Relaxed structures from a DFT study of Se on Si's site at the perfect 60° dislocation in Si (Fd-3m)

They can include metastable forms and reference structures, such as a clean host or a free molecule. Learned potentials proposed many of the starting structures, and made any amorphous part.

The defect in the dipole's cell (SeSi575, charge +2, net moment 0.1 μB), relaxed in r2SCAN:
576
Lattice="18.2425 -18.9558 -1.0481 21.6862 18.9558 0.6063 0 0 15.3992" pbc="T T T"
Si 23.807 -0.403 -0.187
Si 25.949 0.44 -0.199
Si 17.613 -2.758 -0.067
Si 19.836 -16.198 0.014
Si 22.118 -15.4 0.024
Si 20.035 -6.724 0.047
Si 22.244 -5.927 0.045
Si 15.464 -3.595 0.001
Si 22.067 -3.563 -0.034
Si 24.267 -2.742 -0.011
Si 15.492 -15.428 0.069
Si 15.638 -13.078 0.137
Si 22.276 -13.032 0.071
Si 24.549 -12.269 0.11
Si 17.844 -12.25 0.089
Si 17.885 -9.89 0.106
Si 24.589 -9.874 0.105
Si 20.094 -9.087 0.08
Si 13.495 -6.833 0.143
Si 26.83 -6.649 0.113
Si 15.635 -5.948 0.082
Si 29.082 -3.31 0.104
Si 11.296 -3.176 0.138
Si 13.537 -9.151 0.174
Si 26.845 -9.073 0.163
Si 29.085 -5.756 0.179
Si 11.338 -9.881 0.344
Si 31.545 -2.613 0.349
Si 10.893 -0.928 0.328
Si 9.128 -6.142 0.481
Si 38.826 -0.421 0.525
Si 32.256 -0.314 0.457
Si 34.528 0.409 0.526
Si 6.915 -6.788 0.607
Si 9.144 -3.857 0.59
Si 34.958 2.742 0.735
Si 5.004 -2.748 0.76
Si 30.795 3.841 0.904
Si 33.024 6.77 0.882
Si 5.445 -0.411 0.971
Si 7.716 0.313 1.038
Si 1.17 0.414 0.98
Si 30.81 6.126 1.005
Si 29.049 0.902 1.137
Si 8.404 2.623 1.133
Si 28.597 9.862 1.143
Si 28.642 3.15 1.337
Si 10.842 3.295 1.34
Si 10.84 5.749 1.293
Si 26.438 6.809 1.339
Si 13.083 9.072 1.308
Si 26.399 9.129 1.311
Si 17.673 5.918 1.433
Si 24.294 5.933 1.398
Si 13.092 6.643 1.355
Si 19.886 6.709 1.433
Si 19.838 9.072 1.404
Si 15.34 9.873 1.369
Si 22.051 9.875 1.379
Si 22.104 12.234 1.401
Si 15.395 12.274 1.373
Si 17.679 13.021 1.417
Si 24.31 13.064 1.353
Si 24.473 15.415 1.426
Si 15.617 2.731 1.493
Si 22.302 2.748 1.543
Si 17.825 3.551 1.514
Si 24.455 3.58 1.477
Si 17.896 15.384 1.503
Si 20.166 16.191 1.493
Si 13.969 -0.451 1.67
Si 20.526 -0.41 1.722
Si 27.18 -0.295 1.744
Si 16.107 0.394 1.658
Si 22.705 0.406 1.73
Si 18.765 -15.398 1.948
Si 18.733 -3.568 1.876
Si 25.531 -3.499 1.927
Si 14.365 -2.802 1.918
Si 20.915 -2.759 1.866
Si 16.53 -16.234 1.974
Si 18.931 -13.037 2.003
Si 21.169 -12.237 1.996
Si 21.216 -9.869 2.004
Si 16.791 -9.098 2.035
Si 23.453 -9.08 2.019
Si 16.728 -6.744 2.009
Si 23.41 -6.7 1.979
Si 18.911 -5.928 1.963
Si 25.645 -5.882 2.015
Si 12.356 -3.909 2.044
Si 27.779 -2.607 1.977
Si 14.575 -12.262 2.069
Si 14.608 -9.926 2.096
Si 27.971 -9.917 2.107
Si 30.225 -6.614 2.129
Si 12.432 -6.19 2.119
Si 32.516 -5.875 2.246
Si 10.234 -9.165 2.306
Si 32.654 -3.492 2.287
Si 31.17 0.71 2.269
Si 10.227 -6.865 2.368
Si 35.005 -2.756 2.356
Si 35.519 -0.427 2.446
Si 8.131 -2.949 2.549
Si 37.788 0.384 2.461
Si 5.87 -5.969 2.556
Si 5.948 -3.643 2.655
Si 33.957 3.615 2.674
Si 10.848 -0.895 2.773
Si 31.754 2.932 2.77
Si 34.055 5.945 2.778
Si 2.209 -0.398 2.905
Si 4.492 0.406 2.94
Si 8.572 -0.667 2.958
Si 4.962 2.744 2.997
Si 29.716 6.822 2.98
Si 29.697 9.124 3.04
Si 7.305 3.468 3.06
Si 7.421 5.86 3.092
Si 27.552 6.037 3.245
Si 9.709 6.604 3.195
Si 11.959 9.908 3.216
Si 25.312 9.927 3.23
Si 12.147 2.63 3.32
Si 14.282 5.885 3.302
Si 16.516 6.701 3.343
Si 23.189 6.724 3.321
Si 16.479 9.083 3.308
Si 23.138 9.078 3.298
Si 18.722 9.859 3.328
Si 18.78 12.226 3.343
Si 25.35 12.254 3.265
Si 21.022 13.026 3.336
Si 25.556 2.793 3.418
Si 14.392 3.501 3.381
Si 21.169 3.559 3.447
Si 27.648 3.71 3.37
Si 21.003 5.917 3.365
Si 21.22 15.385 3.407
Si 23.458 16.219 3.381
Si 12.688 0.312 3.5
Si 18.984 2.753 3.461
Si 17.209 -0.419 3.624
Si 19.373 0.405 3.617
Si 23.917 -0.391 3.674
Si 26.087 0.485 3.675
Si 15.467 -3.601 3.845
Si 22.094 -3.554 3.803
Si 17.611 -2.763 3.785
Si 24.312 -2.739 3.822
Si 19.83 -16.196 3.862
Si 15.471 -15.431 3.903
Si 22.111 -15.394 3.871
Si 22.274 -13.027 3.919
Si 17.841 -12.252 3.935
Si 20.096 -9.085 3.926
Si 20.04 -6.72 3.891
Si 15.631 -5.956 3.937
Si 22.253 -5.922 3.889
Si 11.219 -2.996 3.852
Si 15.631 -13.077 3.974
Si 24.546 -12.264 3.956
Si 17.885 -9.891 3.953
Si 24.589 -9.872 3.952
Si 26.844 -9.073 4.011
Si 13.505 -6.875 4.048
Si 26.831 -6.648 3.962
Si 29.082 -5.759 4.023
Si 29.071 -3.311 3.966
Si 13.539 -9.185 4.053
Si 11.334 -9.908 4.199
Si 31.501 -2.635 4.197
Si 32.068 -0.305 4.207
Si 9.137 -6.097 4.319
Si 34.412 0.411 4.328
Si 9.138 -3.799 4.416
Si 38.822 -0.43 4.371
Si 6.926 -6.766 4.451
Si 5.032 -2.748 4.626
Si 34.929 2.735 4.563
Si 33.012 6.74 4.739
Si 1.148 0.418 4.82
Si 30.8 3.776 4.778
Si 5.551 -0.422 4.86
Si 30.8 6.074 4.868
Si 7.89 0.293 4.975
Si 8.439 2.63 4.993
Si 28.603 9.88 4.99
Si 10.847 5.753 5.147
Si 26.428 6.846 5.136
Si 26.397 9.157 5.132
Si 10.858 3.304 5.198
Si 24.295 5.939 5.242
Si 13.096 6.643 5.208
Si 13.086 9.068 5.162
Si 15.341 9.868 5.227
Si 22.05 9.874 5.231
Si 15.393 12.26 5.228
Si 24.315 13.059 5.214
Si 15.605 2.731 5.34
Si 28.716 2.968 5.328
Si 24.445 3.585 5.328
Si 17.667 5.918 5.285
Si 19.884 6.706 5.286
Si 19.836 9.071 5.255
Si 22.104 12.234 5.252
Si 17.669 13.018 5.267
Si 17.845 15.383 5.322
Si 24.495 15.413 5.289
Si 20.131 16.186 5.33
Si 22.295 2.754 5.383
Si 17.819 3.548 5.364
Si 13.837 -0.498 5.493
Si 20.535 -0.411 5.548
Si 16.002 0.382 5.493
Si 22.7 0.411 5.538
Si 18.732 -3.572 5.718
Si 20.911 -2.761 5.696
Si 27.236 -0.322 5.673
Si 16.513 -16.231 5.814
Si 18.756 -15.402 5.795
Si 21.165 -12.242 5.846
Si 23.404 -6.707 5.828
Si 18.917 -5.93 5.81
Si 12.284 -3.741 5.808
Si 25.517 -3.511 5.782
Si 14.368 -2.807 5.758
Si 27.77 -2.641 5.841
Si 18.926 -13.041 5.852
Si 14.592 -12.277 5.923
Si 21.211 -9.873 5.853
Si 16.795 -9.097 5.884
Si 23.449 -9.086 5.868
Si 16.735 -6.742 5.857
Si 12.383 -6.065 5.936
Si 25.638 -5.892 5.865
Si 14.624 -9.952 5.955
Si 27.97 -9.914 5.956
Si 30.222 -6.61 5.978
Si 10.238 -9.149 6.146
Si 32.511 -5.864 6.094
Si 32.642 -3.477 6.146
Si 10.219 -6.846 6.207
Si 34.994 -2.75 6.198
Si 35.477 -0.416 6.247
Si 31.37 0.65 6.221
Si 37.765 0.387 6.287
Si 5.887 -5.963 6.41
Si 8.194 -2.949 6.423
Si 29.089 0.865 6.408
Si 5.994 -3.633 6.519
Si 34.001 3.622 6.534
Si 31.817 2.928 6.641
Si 34.072 5.947 6.632
Si 2.188 -0.395 6.728
Si 4.453 0.418 6.745
Si 4.961 2.75 6.835
Si 29.71 6.83 6.825
Si 8.775 -0.724 6.915
Si 7.305 3.483 6.899
Si 7.42 5.869 6.936
Si 29.703 9.133 6.885
Si 9.708 6.609 7.043
Si 27.577 3.875 7.14
Si 27.503 6.159 7.065
Si 23.143 9.08 7.148
Si 11.959 9.911 7.066
Si 25.329 9.903 7.089
Si 25.368 12.241 7.119
Si 12.15 2.599 7.178
Si 14.389 3.49 7.235
Si 14.279 5.876 7.156
Si 21.011 5.915 7.215
Si 16.512 6.696 7.198
Si 23.198 6.726 7.171
Si 16.476 9.079 7.163
Si 18.718 9.857 7.178
Si 18.775 12.224 7.188
Si 21.016 13.024 7.183
Si 21.204 15.383 7.237
Si 23.438 16.223 7.215
Si 18.988 2.752 7.308
Si 25.553 2.791 7.256
Si 21.175 3.554 7.299
Si 17.209 -0.415 7.439
Si 12.751 0.285 7.423
Si 19.386 0.403 7.446
Si 23.796 -0.402 7.504
Si 25.939 0.442 7.494
Si 22.05 -3.567 7.638
Si 17.613 -2.759 7.628
Si 24.243 -2.744 7.64
Si 19.834 -16.199 7.707
Si 22.117 -15.401 7.72
Si 20.031 -6.727 7.742
Si 22.239 -5.931 7.736
Si 15.464 -3.597 7.7
Si 15.488 -15.43 7.766
Si 15.636 -13.08 7.834
Si 22.275 -13.033 7.769
Si 17.842 -12.252 7.787
Si 24.548 -12.271 7.808
Si 17.883 -9.892 7.803
Si 24.587 -9.877 7.803
Si 20.092 -9.09 7.776
Si 13.493 -6.836 7.843
Si 26.825 -6.653 7.812
Si 15.634 -5.95 7.781
Si 29.056 -3.313 7.834
Si 11.298 -3.176 7.84
Si 13.535 -9.155 7.873
Si 26.843 -9.077 7.861
Si 29.079 -5.76 7.875
Si 11.336 -9.887 8.044
Si 10.895 -0.928 8.029
Si 31.517 -2.612 8.079
Si 32.249 -0.319 8.138
Si 9.128 -6.142 8.181
Si 38.824 -0.422 8.205
Si 34.523 0.405 8.214
Si 6.915 -6.79 8.307
Si 9.146 -3.857 8.292
Si 34.954 2.739 8.428
Si 5.004 -2.747 8.457
Si 30.797 3.808 8.61
Si 33.022 6.763 8.58
Si 5.446 -0.411 8.668
Si 7.717 0.313 8.736
Si 1.168 0.413 8.67
Si 30.812 6.101 8.713
Si 8.404 2.623 8.831
Si 28.598 9.86 8.842
Si 29.025 0.878 8.857
Si 28.638 3.133 9.047
Si 10.842 3.294 9.039
Si 10.84 5.748 8.992
Si 26.438 6.809 9.039
Si 13.083 9.066 9.011
Si 26.399 9.128 9.011
Si 24.31 13.064 9.05
Si 17.673 5.917 9.132
Si 24.292 5.933 9.098
Si 13.092 6.639 9.057
Si 19.886 6.709 9.132
Si 19.838 9.072 9.101
Si 15.337 9.874 9.082
Si 22.05 9.874 9.078
Si 22.104 12.234 9.096
Si 15.389 12.277 9.079
Si 17.673 13.021 9.116
Si 17.87 15.386 9.149
Si 24.473 15.415 9.12
Si 15.617 2.73 9.192
Si 22.301 2.748 9.24
Si 17.826 3.55 9.213
Si 24.453 3.581 9.175
Si 20.15 16.191 9.173
Si 13.97 -0.452 9.37
Si 20.522 -0.411 9.418
Si 27.136 -0.299 9.446
Si 16.109 0.393 9.358
Si 22.699 0.405 9.425
Si 18.772 -15.398 9.644
Si 18.735 -3.568 9.571
Si 25.424 -3.523 9.585
Si 14.369 -2.803 9.619
Si 20.917 -2.76 9.555
Si 27.624 -2.636 9.611
Si 16.539 -16.229 9.667
Si 18.931 -13.038 9.701
Si 21.167 -12.242 9.694
Si 21.208 -9.875 9.701
Si 16.791 -9.099 9.734
Si 23.443 -9.091 9.716
Si 16.728 -6.745 9.707
Si 23.39 -6.714 9.674
Si 18.912 -5.929 9.66
Si 25.618 -5.901 9.705
Si 12.359 -3.909 9.745
Si 14.577 -12.264 9.767
Si 14.607 -9.927 9.795
Si 27.965 -9.921 9.806
Si 30.209 -6.615 9.827
Si 12.432 -6.191 9.819
Si 32.767 -3.49 9.929
Si 10.234 -9.166 10.005
Si 32.51 -5.875 9.973
Si 35.077 -2.744 10.047
Si 31.172 0.683 9.958
Si 10.228 -6.866 10.067
Si 35.556 -0.411 10.122
Si 37.816 0.388 10.15
Si 8.13 -2.949 10.248
Si 5.869 -5.967 10.253
Si 5.946 -3.641 10.353
Si 33.961 3.614 10.372
Si 10.848 -0.895 10.473
Si 31.76 2.914 10.495
Si 34.055 5.944 10.477
Si 2.206 -0.398 10.598
Si 4.491 0.405 10.636
Si 8.572 -0.666 10.658
Si 4.96 2.743 10.694
Si 29.715 6.819 10.678
Si 29.697 9.122 10.739
Si 7.304 3.466 10.758
Si 7.419 5.857 10.79
Si 27.549 6.038 10.945
Si 9.708 6.601 10.893
Si 11.958 9.905 10.916
Si 25.311 9.929 10.928
Si 12.147 2.629 11.019
Si 14.283 5.883 11.003
Si 16.518 6.695 11.044
Si 23.189 6.724 11.021
Si 16.483 9.076 11.009
Si 23.137 9.079 10.997
Si 18.724 9.858 11.027
Si 18.785 12.225 11.035
Si 25.349 12.256 10.962
Si 21.026 13.027 11.032
Si 25.549 2.796 11.119
Si 14.393 3.499 11.081
Si 21.17 3.557 11.147
Si 27.643 3.711 11.073
Si 21.003 5.916 11.064
Si 21.215 15.386 11.089
Si 23.454 16.219 11.072
Si 12.689 0.311 11.2
Si 18.985 2.75 11.16
Si 17.211 -0.42 11.325
Si 19.375 0.402 11.318
Si 23.899 -0.393 11.374
Si 26.065 0.486 11.378
Si 15.475 -3.601 11.546
Si 22.077 -3.556 11.505
Si 17.621 -2.764 11.487
Si 24.288 -2.742 11.522
Si 19.831 -16.198 11.561
Si 15.505 -15.409 11.604
Si 22.109 -15.4 11.571
Si 22.266 -13.036 11.619
Si 17.85 -12.244 11.635
Si 20.098 -9.084 11.626
Si 20.038 -6.719 11.591
Si 15.634 -5.956 11.637
Si 22.249 -5.923 11.589
Si 28.614 -3.478 11.587
Si 11.22 -2.996 11.552
Si 15.643 -13.06 11.674
Si 24.536 -12.28 11.656
Si 17.887 -9.886 11.653
Si 24.567 -9.895 11.652
Si 26.816 -9.109 11.71
Si 13.507 -6.875 11.747
Si 26.777 -6.7 11.659
Si 29.009 -5.826 11.709
Si 13.541 -9.185 11.752
Si 11.335 -9.908 11.899
Si 32.221 -0.128 11.912
Si 9.137 -6.097 12.018
Se 31.763 -2.539 11.968
Si 34.533 0.466 12.03
Si 6.925 -6.762 12.148
Si 9.137 -3.799 12.115
Si 38.833 -0.428 12.069
Si 5.028 -2.748 12.324
Si 34.968 2.785 12.267
Si 33.013 6.74 12.439
Si 1.155 0.417 12.519
Si 30.794 3.781 12.483
Si 5.546 -0.422 12.559
Si 30.799 6.079 12.568
Si 7.887 0.293 12.675
Si 8.437 2.63 12.693
Si 28.601 9.885 12.686
Si 10.846 5.753 12.847
Si 26.425 6.85 12.834
Si 26.395 9.161 12.831
Si 10.857 3.303 12.898
Si 24.293 5.94 12.942
Si 13.095 6.641 12.908
Si 13.085 9.068 12.861
Si 15.344 9.858 12.926
Si 22.051 9.874 12.93
Si 15.412 12.251 12.927
Si 24.316 13.061 12.912
Si 15.606 2.73 13.04
Si 28.711 2.968 13.028
Si 24.443 3.586 13.031
Si 17.67 5.912 12.984
Si 19.885 6.706 12.985
Si 19.838 9.071 12.954
Si 22.106 12.235 12.95
Si 17.686 13.012 12.966
Si 17.888 15.373 13.02
Si 24.488 15.416 12.986
Si 20.159 16.186 13.027
Si 22.294 2.752 13.085
Si 17.822 3.544 13.064
Si 13.838 -0.498 13.193
Si 16.004 0.381 13.194
Si 22.7 0.409 13.246
Si 20.535 -0.412 13.253
Si 18.741 -3.571 13.426
Si 20.922 -2.76 13.412
Si 27.222 -0.323 13.363
Si 16.528 -16.223 13.519
Si 18.767 -15.399 13.498
Si 21.167 -12.242 13.548
Si 23.395 -6.711 13.532
Si 18.921 -5.929 13.513
Si 12.286 -3.74 13.507
Si 25.467 -3.519 13.501
Si 14.37 -2.807 13.457
Si 18.928 -13.039 13.554
Si 14.596 -12.274 13.624
Si 21.208 -9.874 13.555
Si 16.798 -9.095 13.585
Si 23.445 -9.09 13.57
Si 16.738 -6.74 13.559
Si 12.384 -6.064 13.635
Si 25.627 -5.899 13.57
Si 27.697 -2.65 13.559
Si 14.626 -9.948 13.656
Si 27.968 -9.913 13.655
Si 30.21 -6.592 13.669
Si 10.238 -9.147 13.846
Si 32.521 -5.861 13.772
Si 10.219 -6.845 13.906
Si 32.83 -3.481 13.941
Si 35.116 -2.738 13.923
Si 31.378 0.658 13.944
Si 35.521 -0.395 13.972
Si 37.798 0.395 13.996
Si 5.886 -5.962 14.109
Si 8.191 -2.949 14.121
Si 29.089 0.857 14.084
Si 5.99 -3.632 14.218
Si 34.008 3.629 14.24
Si 31.82 2.945 14.343
Si 34.074 5.954 14.335
Si 2.186 -0.394 14.433
Si 4.452 0.417 14.448
Si 4.96 2.749 14.537
Si 29.706 6.844 14.519
Si 8.773 -0.724 14.615
Si 7.304 3.482 14.6
Si 7.419 5.869 14.636
Si 29.7 9.144 14.58
Si 9.709 6.61 14.743
Si 27.571 3.881 14.836
Si 27.501 6.164 14.761
Si 23.143 9.081 14.848
Si 11.959 9.92 14.761
Si 25.328 9.905 14.788
Si 25.367 12.242 14.819
Si 12.149 2.599 14.878
Si 14.389 3.489 14.935
Si 14.28 5.875 14.855
Si 21.012 5.915 14.915
Si 16.514 6.691 14.895
Si 23.198 6.728 14.872
Si 16.481 9.071 14.86
Si 18.721 9.855 14.878
Si 18.783 12.222 14.892
Si 21.022 13.024 14.884
Si 21.208 15.383 14.947
Si 23.441 16.224 14.919
Si 18.989 2.751 15.01
Si 25.553 2.79 14.957
Si 21.175 3.554 15
Si 17.21 -0.415 15.141
Si 12.75 0.285 15.121
Si 19.387 0.403 15.15
